crystal; system; functional; remark; result
OH-terminated α-cristobalite SiO2(101) bearing 4.9 single Si–OH groups per square nanometer; "C atom (in C12H31AlN3; bonded to 2 H, N and C; C-N 1.51 Å, C-C 1.51 Å; one of 2 alike) of reacted Al(NEt2)3 (turned into C12H31AlN3 (with H from the slab, on O)), θ = 0.61 nm⁻²"; r²SCAN ΔSCF on r²SCAN+rVV10 geometries; "not checked against measurements; other products may be lower"; "core-level C 1s binding-energy shift (relative to C bonded to 2 H, N and C in gaseous Al(NEt2)3) 0.79 eV; initial-state part of the C 1s shift (relative to C bonded to 2 H, N and C in gaseous Al(NEt2)3) 1.39 eV; final-state (screening) part of the C 1s shift (relative to C bonded to 2 H, N and C in gaseous Al(NEt2)3) -0.60 eV"
Ru(0001)-(2×2) with 0.25 ML of O in hcp sites; "C atom (in C8H10O2Ru; bonded to 3 C and Ru; one of 2 alike) of the adsorbed product of the step Ru(dmbd)(CO)3 → Ru(dmbd)(CO)2* + CO* (dmbd = 2,3-dimethylbutadiene), θ = 0.99 nm⁻²"; RPBE ΔSCF on r²SCAN+rVV10 geometries; "not checked against measurements; the product may have lower forms"; core-level C 1s binding-energy shift (relative to C bonded to 3 C and Ru in gaseous Ru(dmbd)(CO)3, after adding the adsorbate-free surface's work function) -1.39 eV
hydroxylated α-Al2O3(0001), with 15.3 bridging OH per nm²; "C atom (in C3H9Al, which has no bond to the surface; bonded to 3 H and Al; one of 3 alike) of the adsorbed product of the step O-SiMe3* + Al2Me6 → O-Al2Me5* + SiMe4 (earlier: SiMe3(NMe2) binds at O-H and loses NMe2 as HNMe2), coverage 0.73 per nm²"; HSE06 ΔSCF on r²SCAN+rVV10 geometries; "not checked against measurements; the product may have lower forms"; core-level C 1s binding-energy shift (relative to C bonded to 3 H and Al in gaseous Al2Me6) -1.69 eV